Simulation summary

At the r²SCAN+rVV10 level, bis(cyclopentadienyl)nickel adsorbed on a full inhibitor layer of (dimethylamino)trimethylsilane (bound by SiMe3(NMe2) + H* → SiC3H9* + C2H7N; 2.8 per nm²) on a-SiO$_{2}$ with an OH site density of 4.1 sites/nm² (1.45 nm² cell) (remark: one patch of a glass that a learned potential made; the slab has a lower form) shows a shortest distance from the molecule's H to the surface's O of 2.51 Å, a height of the precursor's Ni above the undisturbed layer's top heavy atom of 1.6 Å and a net Bader charge of the adsorbed molecule of 0.01 e.
At the r²SCAN+rVV10 level, H2 adsorbed on amorphous MoO3 with 4.1 OH per nm² (a model of molybdenum's native oxide), carrying the product of O-H* + Ru(tmm)(CO)3 → O-Ru(CO)3(tmm·H)* (1.46 nm² cell) (remark: one patch of a glass that a learned potential made) shows a shortest distance from the molecule's H to the surface's O of 2.76 Å and a net Bader charge of the adsorbed molecule of 0.01 e.